First-principles data

Q: What does DFT (PBEsol) give for a film, in (100) orientation, of Ti2ZnAl3 (thickness t ≈ 8 Å (ordered-cell indices))?
A: The DOS near EF (about ±0.2 eV) is 0.642 states/eV per atom.

Q: What does DFT (PBEsol) give for a film, in (001) orientation, of LaCuIn2 (thickness t ≈ 11 Å (ordered-cell indices))?
A: The DOS near EF (about ±0.2 eV) is 0.698 states/eV per atom.

Task: estimate the optB86b-vdW result for the (001) surface of ZrPtGe in Pnma (15.3 Å film).
Answer: DOS near EF (about ±0.2 eV) 0.467 states/eV per atom

Task: estimate the AM05 result for a (100)-oriented surface of HfCuSiAs in P4/nmm, No. 129 (7.2-Å-thick slab).
Answer: DOS near EF (about ±0.2 eV) 0.443 states/eV per atom

Task: estimate the TASK result for a (001)-oriented surface of Pd4Cu5 in Immm, No. 71 (10.6-Å-thick slab).
Answer: DOS near EF (about ±0.2 eV) 0.463 states/eV per atom

Task: estimate the DFT (PBEsol) result for a (10-10)-oriented surface of MnCoGe in P-62m, No. 189 (10.5-Å-thick slab).
Answer: DOS near EF (about ±0.2 eV) 0.668 states/eV per atom, spin polarisation of the electronic states near the Fermi level -28.15 % and largest local spin magnetic moment μ_spin 3.422 μB

Q: What does DFT (PBEsol) give for a (100)-oriented surface of Ca2MgRh2 in P4/mbm, No. 127 (13.9-Å-thick slab)?
A: The DOS near EF (about ±0.2 eV) is 0.424 states/eV per atom.

Task: estimate the r2SCAN+SOC result for Nb5V in C2/m, No. 12.
Answer: DOS near EF (about ±0.2 eV) 1.493 states/eV per atom

Q: What does DFT (PBEsol) give for a film, in (10-10) orientation, of SrPtZn (~12 Å thick, indexed on the ordered crystal's axes, outermost Sr replaced by Ca) (remark: doubtful)?
A: The DOS near EF (about ±0.2 eV) is 0.327 states/eV per atom.

Q: What does r2SCAN meta-GGA give for a (110)-oriented surface of BaSrIn in F-43m, No. 216 (14.4-Å-thick slab)?
A: The DOS near EF (about ±0.2 eV) is 1.465 states/eV per atom.

Q: What does HSE06 hybrid DFT give for ScAuAg in P4/mmm?
A: The DOS near EF (about ±0.2 eV) is 0.275 states/eV per atom.

Task: estimate the DFT (PBEsol) result for MoCo3Ni4 in I4/mmm, No. 139.
Answer: DOS near EF (about ±0.2 eV) 1.156 states/eV per atom, spin polarisation of the electronic states near the Fermi level -36.00 %, isotropic shear modulus μ (Hill approximation) 114.5 GPa, Young's modulus (Voigt–Reuss–Hill average) 297.6 GPa, single-crystal elastic constant C11 346.8 GPa and single-crystal elastic constant C12 210.2 GPa

Task: estimate the r2SCAN meta-GGA result for a (10-10)-oriented surface of Mn5Ir in P-62m, No. 189 (15.1-Å-thick slab).
Answer: DOS near EF (about ±0.2 eV) 1.087 states/eV per atom

Task: estimate the HISS result for a (001)-oriented surface of Nb4SbSe8 in F-43m, No. 216 (5.3-Å-thick slab).
Answer: DOS near EF (about ±0.2 eV) 0.280 states/eV per atom

Task: estimate the r2SCAN meta-GGA result for the (100) surface of VRuNiGa in I-4m2 (7.6 Å film).
Answer: DOS near EF (about ±0.2 eV) 0.718 states/eV per atom

Task: estimate the SOGGA result for a (10-10)-oriented surface of Ti2Ni3Cu3 in R32, No. 155 (5.9-Å-thick slab).
Answer: DOS near EF (about ±0.2 eV) 0.835 states/eV per atom

Task: estimate the DFT-LDA result for a (001)-oriented surface of Na6MgSn2 in C2/m, No. 12 (9.2-Å-thick slab).
Answer: DOS near EF (about ±0.2 eV) 0.140 states/eV per atom

Task: estimate the HSE06 hybrid DFT result for a (110)-oriented surface of MgScZr2 in P4mm, No. 99 (11.1-Å-thick slab).
Answer: DOS near EF (about ±0.2 eV) 1.154 states/eV per atom

Task: estimate the HSE12s result for a (100)-oriented surface of LaTiGe in P4/nmm, No. 129 (6.2-Å-thick slab).
Answer: DOS near EF (about ±0.2 eV) 0.550 states/eV per atom, spin polarisation of the electronic states near the Fermi level -21.14 % and largest local spin magnetic moment μ_spin 1.179 μB

Task: estimate the r2SCAN meta-GGA result for a (101)-oriented surface of Ta2W3 in P4/mmm, No. 123 (12.5-Å-thick slab).
Answer: DOS near EF (about ±0.2 eV) 0.737 states/eV per atom

Q: What does DFT (PBEsol) give for MgNiN in P4/mmm, No. 123?
A: The DOS near EF (about ±0.2 eV) is 0.602 states/eV per atom, the ⟨vF⟩ is 3.597 10⁵ m/s, the spin polarisation of the electronic states near the Fermi level is -4.06 %, the isotropic shear modulus μ (Hill approximation) is 72.75 GPa, the Young's modulus (Voigt–Reuss–Hill average) is 185.6 GPa and the single-crystal elastic constant C11 is 183.5 GPa.

Task: estimate the HISS result for a (100)-oriented surface of Y3Pd2 in P4/mbm, No. 127 (15.4-Å-thick slab).
Answer: DOS near EF (about ±0.2 eV) 0.783 states/eV per atom

Task: estimate the rev-vdW-DF2 result for the (100) surface of CaRuIrSi2 in I-4m2 (4.1 Å film).
Answer: DOS near EF (about ±0.2 eV) 0.679 states/eV per atom

Task: estimate the r2SCAN+D3(BJ) result for a 2D sheet of ordered Hf0.5Zr0.5Se0.5Te1.5 in Cm, No. 8 (2L).
Answer: DOS near EF (about ±0.2 eV) 0.127 states/eV per atom